Li2NpAs2 [I4/mmm]; PBE; density: 7.27 g/cm³; energy above competing phases: 90 meV/atom; cohesive energy: 3.46 eV/atom; states at Fermi level: 1.10 per eV per atom